formula; space group; theory; remark; enthalpy of formation [eV per atom]; experiment
W₅Ag; Cmmm, #65; BLYP; -; 0.4; -
HgCdSe2; P3m1; PBEsol; -; -0.4; -
Pb₃Cd₂S₂Se₃; R3m, #160; r2SCAN; -; -0.7; -
ordered MgIn₀.₅Ga₀.₅; P4/mmm, #123; SG4; -; -0.1; -
Pt3Ag; P-6m2; TM; -; 0.0; -
LaCu₄Ag₂; I4/mmm, #139; PBEsol; -; -0.1; -
MgYIr₂Ga₂; P3̄m1, #164; BLYP; doubtful: it includes the strain energy of another functional's geometry; -0.7; -
Sc₃AuGa₂AlGe₂; Amm2, #38; r²SCAN+SOC; -; -0.7; -
CuRh₂; I4/mmm, #139; r2SCAN; -; 0.1; -
Ta₃Cu₂Al₃; P3m1, #156; r2SCAN; -; 0.0; -
Ti2PdTe3Se3; R3; PET-OMAD-S (machine-learned potential); doubtful: it includes the strain energy of another functional's geometry; -0.7; -
CuAgZnTiS4; I-4; PBEsol; -; -0.7; -
KNaMg2Ge4O10F2; C2/m; SOGGA11; doubtful: it includes the strain energy of another functional's geometry; -1.9; -
kesterite Cu₂ZnGeS₄; I4̄, #82; r2SCAN; -; -0.6; -
KCN; Pmmn, #59; optB88-vdW; -; -0.4; KCN (Fm-3m): formation enthalpy = -113 kJ/mol (298 K)
CaMgAgGa; F4̄3m, #216; MS0; -; -0.3; -
MgScAu2; Fm-3m; PBEsol; -; -0.8; -
LaAgAu₃In; R3m, #160; MACE-MPA-0 (machine-learned potential); -; -0.5; -
NaScCdCl₆; P3, #143; r2SCAN; -; -1.9; -
NbAu; Cmme, #67; LDA; doubtful: it includes the strain energy of another functional's geometry; -0.1; -
Pb₃ZnSn₂S₆; C2/m, #12; r2SCAN; doubtful: it includes the strain energy of another functional's geometry; -0.6; -
KBaOH; P4/nmm, #129; r2SCAN; -; -1.3; -
ordered InAs₀.₇₅Sb₀.₂₅; R3m, #160; SCAN; doubtful: it includes the strain energy of another functional's geometry; -0.3; -
In₂Ga₄P₃Sb₃; P3m1, #156; LDA; doubtful: it includes the strain energy of another functional's geometry; -0.2; -